Calculated properties

| crystal | symmetry | case | method | remark | result |
|---|---|---|---|---|---|
| Bi2TeO6 | P2_1/c | holes | r2SCAN + spin-orbit coupling | The holes are so heavy that they may hop rather than move in bands, which the calculation assumes | Seebeck coefficient S at T = 600 K and doping concentration 1e+18 cm⁻³ 854 uV/K; Seebeck coefficient S at T = 600 K and doping concentration 1e+19 cm⁻³ 655 uV/K; Seebeck coefficient S at T = 600 K and doping concentration 1e+20 cm⁻³ 457 uV/K; Seebeck coefficient S at T = 600 K and doping concentration 1e+21 cm⁻³ 258 uV/K |
| Sr3SnN | Pm-3m | - | r2SCAN+rVV10 | - | centroid of the Sr-projected phonon DOS 106 cm^-1; centroid of the Sn-projected phonon DOS 74 cm^-1; centroid of the N-projected phonon DOS 296 cm^-1 |